Calculated properties

hybrid DFT (HSE06) predicts that a neutral gallium-site vacancy (next to 4 P) in In4Ga2P5As (Pm) (supercell size: 24 atoms) (remark: doubtful: the moment doesn't fit the electron count, so bands are partly filled on this k-mesh) has a calculated width of the largest electronic gap close to E_F of 0.892 eV, a calculated gap between the highest occupied and lowest unoccupied levels of 0.000 eV, a cell spin magnetic moment of 1.25 Bohr magnetons and a maximum atom-resolved spin moment of 0.319 Bohr magnetons.
MS0 predicts that ScHfP2 (R-3m) (remark: doubtful: it includes the strain energy of another functional's geometry) has a ΔE_f of -1.4 eV per atom.
SG4 gives the (10-10) surface of Sc4RhCu2Ga (R-3m) (4.0 Å film) an E_vac − E_F of 3.1 eV.
MACE-MPA-0 (machine-learned potential) gives Rb2RuI6 (Fm-3m) a G_Hill of 3.82 GPa, an isotropic Young's modulus in the Voigt–Reuss–Hill (VRH) scheme of 9.85 GPa, a c11 of 11.71 GPa, a c12 of 5.94 GPa, a c44 of 4.60 GPa and a polycrystalline Poisson's ratio ν (Hill average) of 0.291.
MACE-MPA-0 (machine-learned potential) gives cadmium on the titanium site in rhombohedral barium metatitanate (substituted fraction x = 1/7) an energy of substitution of 8.4 eV.
DFT (LDA) predicts that a neutral titanium-on-cobalt antisite in Ti3Co2Al3 (P-62m) (24-atom supercell, elemental reference states) (remark: doubtful: it includes the strain energy of another functional's geometry) has an energy of formation of 1.9 eV.
DFT (r2SCAN) predicts that Sb substituting for As in BaPdAsO5 (C2/c) (1 in 4) has an a of 7.590 angstrom, a length of lattice vector b of 9.716 angstrom, a c of 7.008 angstrom, an average distance from the impurity site to the 4 nearest atoms of 1.885 angstrom and a change in cell volume per atom of 1.286 %.
HLE17 gives a slab cut parallel to the (0001) plane of Mg2CuAl (thickness: approx. 13 Å, indexing: ordered cell) a near-Fermi-level density of states (DOS, window half-width ≈ 0.2 eV) of 0.335 states/eV per atom.
hybrid DFT (HSE06) predicts that La3RuSn(0 1 0) surface (P21/m) (3.6 Å thick layer) (remark: doubtful: it includes the strain energy of another functional's geometry) has a surface energy of 0.9 J m⁻².
DFT (r2SCAN) gives platinum on the gold site in Zr2AuAl2 (P4/mbm) (substituted fraction x = 1/8) an a of 6.580 angstrom, a c of 4.323 angstrom, an average distance from the impurity site to the 4 nearest atoms of 2.503 angstrom and a change in cell volume per atom of -0.364 %.
DFT (r2SCAN) predicts that MoCr3Rh4(1 0 0) surface (I4/mmm) (9.3 Å thick layer) (remark: not the ground state; doubtful: it includes the strain energy of another functional's geometry) has a surface energy of 2.3 J m⁻².
SCAN+rVV10 predicts that ruthenium on the tungsten site in tungsten digermanide (WGe2) (I4/mmm) (substituted fraction x = 1/9) (remark: doubtful: it includes the strain energy of another functional's geometry) has an energy of substitution of -0.1 eV.
vdW-DF2 predicts that Ba4MgCuGe4O14 (P-4) (remark: doubtful: it includes the strain energy of another functional's geometry) has a Ba2CuGe2O7–Ba2MgGe2O7 mixing energy (P-421m endmembers as reference) of 0.746 meV per atom.
rev-vdW-DF2 predicts that tungsten on the niobium site in VTa2NbC4 (R-3m) (substituted fraction x = 1/4) (remark: doubtful: it includes the strain energy of another functional's geometry) has an energy of substitution of 1.4 eV.
hybrid DFT (HSE06) predicts that the (11-20) surface of InMnGaF6 (P312) (5.4 Å film) has an ionization potential (IP) of 6.7 eV.
Experimentally, undoped Cu2CdSnSe4 (I-42m) has a band gap of 0.9 eV. hybrid DFT (HSE06) gives titanium on the tin site in stannite-type copper cadmium tin selenide (substituted fraction x = 1/4) a calculated width of the largest electronic gap close to E_F of 1.079 eV and a calculated gap between the highest occupied and lowest unoccupied levels of 1.079 eV.